Simulation summary

We ran B2GP-PLYP-D3(BJ)//ωB97X-D3(BJ) on dissociative electron attachment to gas-phase AlCl(OH) yielding Cl⁻ and Al(OH) (remark: not checked against measurements) and found that its thermodynamic threshold energy at 0 K is -0.52 eV.